Cs6OS2 in P-3m1; DFT-PBEsol; single-crystal elastic constant C44 4.61 GPa; highest Γ-point phonon frequency of the simulation cell 241.9 cm-1; Hill-averaged Poisson ratio 0.338; polycrystalline longitudinal sound velocity 2.447 km/s; polycrystalline shear wave velocity 1.211 km/s; θ_D from elastic constants 123.9 K
Ga4PAs2Sb in I-4; GFN1-xTB (tight binding); single-crystal elastic constant C44 37.23 GPa; Hill-averaged Poisson ratio 0.289; theoretical Vickers hardness (H_v, empirical model) 4.413 GPa; polycrystalline longitudinal sound velocity 4.495 km/s; polycrystalline shear wave velocity 2.448 km/s; θ_D from elastic constants 278.9 K
PdSnTe in F-43m; AM05; single-crystal elastic constant C44 19.18 GPa; Hill-averaged Poisson ratio 0.371; polycrystalline longitudinal sound velocity 3.830 km/s; polycrystalline shear wave velocity 1.734 km/s; θ_D from elastic constants 201.1 K
tetragonal Ti3C2N in I4/mmm, #139; SevenNet-l3i5 (machine-learned potential); single-crystal elastic constant C44 156.7 GPa; Hill-averaged Poisson ratio 0.227; polycrystalline longitudinal sound velocity 9.711 km/s; polycrystalline shear wave velocity 5.772 km/s; θ_D from elastic constants 881.8 K
tetragonal HfZn2Ge in P4/mmm, #123; PET-MAD-S 1.6 (machine-learned potential); single-crystal elastic constant C44 56.24 GPa; Hill-averaged Poisson ratio 0.269; polycrystalline longitudinal sound velocity 4.374 km/s; polycrystalline shear wave velocity 2.458 km/s; θ_D from elastic constants 323.0 K
trigonal Ba2CaTe3 in P-3m1, #164; PET-OMAD-S (machine-learned potential); single-crystal elastic constant C44 28.50 GPa; Hill-averaged Poisson ratio 0.253; polycrystalline longitudinal sound velocity 3.442 km/s; polycrystalline shear wave velocity 1.980 km/s; θ_D from elastic constants 194.6 K
hexagonal ScPt2Al in P63/mmc, #194; PET-OMat-S (machine-learned potential); single-crystal elastic constant C44 44.91 GPa; Hill-averaged Poisson ratio 0.343; polycrystalline longitudinal sound velocity 4.366 km/s; polycrystalline shear wave velocity 2.132 km/s; θ_D from elastic constants 275.5 K
DyNi2O6 in P-31m; CHGNet 0.3.0 (machine-learned potential); single-crystal elastic constant C44 68.60 GPa; Hill-averaged Poisson ratio 0.337; polycrystalline longitudinal sound velocity 5.214 km/s; polycrystalline shear wave velocity 2.585 km/s; θ_D from elastic constants 386.6 K
trigonal In2Al4P3As3 in P3m1, #156; MACE-MPA-0 (machine-learned potential); single-crystal elastic constant C44 25.46 GPa; Hill-averaged Poisson ratio 0.318; theoretical Vickers hardness (H_v, empirical model) 4.696 GPa; polycrystalline longitudinal sound velocity 5.529 km/s; polycrystalline shear wave velocity 2.857 km/s; θ_D from elastic constants 331.1 K
trigonal Mg3Mn2HgSe6 in P3m1, #156; MACE-MPA-0 (machine-learned potential) (remark: not the ground state); single-crystal elastic constant C44 13.00 GPa; Hill-averaged Poisson ratio 0.354; polycrystalline longitudinal sound velocity 3.839 km/s; polycrystalline shear wave velocity 1.826 km/s; θ_D from elastic constants 202.5 K
tetragonal La5YAu4In2 in I4mm, #107; PET-OMat-S (machine-learned potential); single-crystal elastic constant C44 18.20 GPa; Hill-averaged Poisson ratio 0.351; polycrystalline longitudinal sound velocity 3.099 km/s; polycrystalline shear wave velocity 1.484 km/s; θ_D from elastic constants 164.2 K
trigonal Cd2HgS2Te in P3m1, #156; BEEF-vdW; single-crystal elastic constant C44 10.92 GPa; Hill-averaged Poisson ratio 0.354; polycrystalline longitudinal sound velocity 3.188 km/s; polycrystalline shear wave velocity 1.514 km/s; θ_D from elastic constants 162.5 K
hexagonal Sc3Cu4Si2 in P-62m, #189; PET-MAD-S 1.6 (machine-learned potential); single-crystal elastic constant C44 78.73 GPa; Hill-averaged Poisson ratio 0.253; polycrystalline longitudinal sound velocity 5.936 km/s; polycrystalline shear wave velocity 3.416 km/s; θ_D from elastic constants 454.7 K
rhombohedral Cd5SSe2Te2 in R3m, #160; PET-OMAD-S+D3(BJ) (machine-learned potential); single-crystal elastic constant C44 10.51 GPa; Hill-averaged Poisson ratio 0.381; polycrystalline longitudinal sound velocity 3.464 km/s; polycrystalline shear wave velocity 1.519 km/s; θ_D from elastic constants 166.8 K
rhombohedral NaBa2AgBr6 in R3, #146; PET-OMat-S (machine-learned potential); single-crystal elastic constant C44 5.06 GPa; highest Γ-point phonon frequency of the simulation cell 137.3 cm-1; Hill-averaged Poisson ratio 0.390; polycrystalline longitudinal sound velocity 2.307 km/s; polycrystalline shear wave velocity 0.980 km/s; θ_D from elastic constants 99.36 K
tetragonal Cd5S4Te in I-4, #82; PET-OMat-S+D3(BJ) (machine-learned potential); single-crystal elastic constant C44 22.24 GPa; Hill-averaged Poisson ratio 0.371; polycrystalline longitudinal sound velocity 3.820 km/s; polycrystalline shear wave velocity 1.729 km/s; θ_D from elastic constants 193.8 K